Computed values

We ran SevenNet-l3i5 (machine-learned potential) on LuScO2 [R-3m] and found that its V/N is 16.1 Å^3/atom.
We ran r²SCAN on Li₂AcInSe₃S [Cm] and found that its E_form is -1.54 eV atom⁻¹.
We ran r2SCAN+D4 on Ba₂CaO₃ [C2/c] (shear strain of +3.6% between the [001] and [010] directions) and found that its elastic strain energy is 2.122 meV atom⁻¹ and its shear stress is 0.934 GPa.
When Sn₅Ge₂Si₃ [Imm2] (biaxial ε∥ = -2.4%, (100) plane) is calculated with r²SCAN, the V/N is 26.9 Å^3/atom.
We ran HSE06 on CdPb3S3Se [R3m] and found that its V/N is 33.3 Å^3/atom.
We ran r²SCAN on Ca₂IrZnC [P4/mmm] and found that its V/N is 19.9 Å^3/atom.
We ran SevenNet-0 (machine-learned potential) on CoMoN₂ [P6₃/mmc] (remark: without LO-TO splitting) and found that its highest optical phonon frequency at Γ is 669 1/cm.
When Be₂CdZn₂Te₅ [I-4m2] is calculated with PBEsol, the ε(0) is 10.5.
When NbIr₂Cu [P4/mmm] is calculated with SevenNet-0 (machine-learned potential), the V/N is 14.8 Å^3/atom.
When YV₂Ge₂ [I4/mmm] is calculated with LDA, the V/N is 16.4 Å^3/atom.
When Li₂MgZnH₆ [R3] (12 GPa) is calculated with PBEsol, the lowest optical phonon frequency at Γ (imaginary shown as negative) is 152.7 1/cm, the ε∞ (isotropic average) is 5.479 and the long-wavelength refractive index n∞ averaged over polarisation directions is 2.341.
When ZrCuSn [P-6m2] (same cell size and shape as ZrCuGa) is calculated with r²SCAN, the mean nearest-neighbor separation is 2.560 Å and the mean distance between the tin site and the 3 closest atoms is 2.434 Å.
When ZrWCoSi2 [I-4m2] is calculated with HSE06 (remark: doubtful), the lowest optical phonon frequency at Γ (imaginary shown as negative) is 128.6 1/cm.
We ran PET-OMat-S (machine-learned potential) on Ta4Ru3 [P6/mmm] and found that its E_form is -0.16 eV atom⁻¹.
We ran rVV10 on I₂Cl [C2] and found that its highest phonon frequency at q = 0 for the cell used in the calculation is 230.8 1/cm.
When Ba₂BiTaO₆ [C2/m] is calculated with r²SCAN, the V/N is 15.8 Å^3/atom.